Computed values

Calculations on the transition state of the gas-phase protolysis TaHCp2Cl2 + HCl → TaCp2Cl3 + H2 (via the spin-singlet route) with ωB97X-D3(BJ) yield a Ta-H distance (breaking bond) of 1.97 Å, a Ta-H Mayer bond order (breaking bond) of 0.34, a H-Cl distance (breaking bond) of 1.74 Å, a H-Cl Mayer bond order (breaking bond) of 0.27, a Ta-Cl distance (forming bond) of 2.96 Å and a Ta-Cl Mayer bond order (forming bond) of 0.52. Calculations on the reactant complex of the gas-phase protolysis TaH3Cp2 + HCl → TaH2Cp2Cl + H2 (singlet) with ωB97X-D3(BJ) yield a Ta-H distance (bond that the reaction breaks) of 1.77 Å, a Ta-H Mayer bond order (bond that the reaction breaks) of 0.81, a H-Cl distance (bond that the reaction breaks) of 1.32 Å, a H-Cl Mayer bond order (bond that the reaction breaks) of 0.85, a Ta-Cl distance (bond that the reaction forms) of 4.01 Å and a Ta-Cl Mayer bond order (bond that the reaction forms) of 0.07. Calculations on the gas-phase insertion TaH3Cp2 + GeH2 → TaH2(GeH3)Cp2 with ωB97X-D3(BJ) yield a Ta-H distance (reacting bond in the first reactant) of 1.77 Å, a Ta-H Mayer bond order (reacting bond in the first reactant) of 0.92 and a Hirshfeld charge on the Ta in the first reactant of 0.25 e.